Relaxed structures from a DFT study of interstitial H in amorphous In-Sn oxide (In:Sn = 5:1)

They can include metastable forms and reference structures, such as a clean host or a free molecule. Learned potentials proposed many of the starting structures, and made any amorphous part.

A periodic cell (In50O95Sn10), relaxed in r2SCAN:
155
Lattice="12.693 0 0 0 12.693 0 0 0 12.693" pbc="T T T"
In 0.85 6.827 0.042
In 12.01 3.329 0.129
Sn 3.851 0.918 0.187
In 3.372 4.667 0.222
O 3.091 6.98 0.269
O 11.703 7.799 0.378
O 5.661 4.911 0.499
In 2.609 10.495 0.617
O 8.76 5.466 0.911
O 2.363 12.572 0.942
O 9.886 9.782 1.088
O 5.385 0.153 1.232
O 4.054 2.705 1.151
O 0.597 10.153 1.179
O 12.579 1.776 1.356
In 6.185 2.986 1.411
O 7.123 10.39 1.427
In 0.091 12.433 1.373
Sn 6.922 6.266 1.481
O 8.117 2.27 1.678
O 8.192 7.827 1.97
In 8.932 11.616 1.959
O 11.458 4.18 2.148
In 9.321 3.891 2.158
O 2.993 5.04 2.242
O 0.976 7.043 2.209
O 10.909 12.086 2.357
In 3.363 7.041 2.487
O 2.916 9.158 2.455
O 7.09 4.654 2.746
O 5.548 7.187 2.823
In 9.978 8.644 2.881
In 0.709 9.033 3.045
In 6.977 9.033 3.168
In 12.656 2.56 3.258
In 3.632 3.382 3.255
O 10.356 6.595 3.349
In 5.62 0.042 3.365
O 5.52 2.2 3.421
In 12.313 5.884 3.392
O 0.769 12.225 3.395
O 7.647 12.62 3.368
O 2.04 2.188 3.586
O 8.702 10.142 3.729
O 3.811 11.763 3.723
O 11.573 9.447 3.97
O 9.009 3.66 4.316
Sn 3.572 9.755 4.288
In 11.641 11.915 4.329
In 2.342 0.366 4.464
O 0.338 4.27 4.452
O 5.551 9.707 4.48
O 11.528 1.45 4.557
In 6.802 3.5 4.56
O 4.727 4.644 4.594
O 1.653 9.905 4.744
In 8.978 5.893 4.772
O 3.534 7.555 4.754
O 7.632 7.634 4.81
O 0.332 7.259 4.921
In 5.625 6.662 5.045
In 8.132 11.804 5.223
O 10.085 11.945 5.644
In 10.02 2.232 5.696
O 7.186 5.235 5.721
O 5.939 12.092 5.677
O 3.613 1.657 5.951
In 11.764 8.611 6.034
In 1.964 6.966 6.25
O 10.065 7.108 6.209
O 8.204 1.162 6.267
O 10.915 4.079 6.325
O 12.371 10.873 6.258
In 4.059 3.799 6.397
O 2.224 4.862 6.418
O 3.638 10.113 6.371
O 1.811 12.532 6.443
O 6.037 2.903 6.478
Sn 0.284 4.2 6.454
Sn 5.659 10.194 6.528
O 7.677 10.255 6.699
Sn 1.599 10.551 6.717
O 5.853 8.124 6.825
In 8.277 8.168 6.857
In 5.516 0.948 6.954
O 0.647 2.397 7.269
O 1.003 8.647 7.271
In 10.795 11.551 7.529
O 10.54 1.25 7.619
O 4.936 5.45 7.627
O 12.619 5.815 7.604
O 10.604 9.411 7.624
Sn 2.425 1.322 7.693
In 10.372 5.567 7.745
In 6.9 4.443 7.784
O 8.258 6.116 8.059
Sn 8.58 1.224 8.305
O 3.472 2.95 8.303
O 8.594 3.258 8.322
O 2.787 6.941 8.279
O 4.049 0.314 8.516
In 4.789 7.56 8.492
O 5.534 10.493 8.536
O 6.698 0.649 8.727
O 1.91 10.775 8.73
O 9.072 11.914 8.846
In 12.003 1.928 8.918
O 8.333 8.708 8.93
In 3.244 4.944 9.025
O 11.178 3.98 9.222
In 7.507 10.611 9.215
O 11.757 12.31 9.31
O 5.932 3.458 9.41
In 1.66 8.514 9.394
O 1.406 0.956 9.475
O 10.782 6.724 9.519
O 1.388 4.126 9.576
In 10.547 8.775 9.612
In 12.549 5.55 9.849
In 3.883 11.128 9.753
In 5.27 1.595 10.028
In 7.927 6.95 10.008
O 3.741 8.871 9.978
O 5.829 6.9 10.154
O 9.259 1.457 10.321
In 9.456 3.635 10.296
O 12.662 9.567 10.337
Sn 0.649 11.558 10.272
O 1.174 6.955 10.685
Sn 1.622 2.614 10.83
O 8.073 5.051 10.847
In 10.16 12.247 10.9
O 12.381 2.157 11.022
O 3.981 4.993 10.964
O 10.057 10.192 11.024
In 6.058 4.567 11.127
O 3.468 2.013 11.232
O 7.058 10.206 11.201
O 2.32 11.186 11.258
O 4.866 12.498 11.265
O 9.194 7.734 11.464
In 4.643 7.935 11.753
O 6.437 2.389 11.956
O 11.995 5.322 12.011
O 12.139 11.896 11.996
In 8.419 1.714 12.397
O 9.928 3.226 12.36
O 1.515 3.744 12.497
In 10.252 6.343 12.534
In 11.583 9.802 12.499
In 5.981 11.262 12.616
O 8.844 12.42 12.608
O 6.486 7.576 12.688
In 8.148 9.072 12.678
O 4.424 9.833 12.691
